First-principles data

rhombohedral Ba2O14ReTi5 (R-3m)
functional: r2SCAN+U
magnetisation μ₀M with spins free to rotate: 0.00 T
net magnetisation per magnetic atom with non-collinear spins allowed: 0.00 μ_B

tetragonal BaKLaO9ReTi2 (P4mm)
functional: r2SCAN+U
V/N: 12.4 Å³ per atom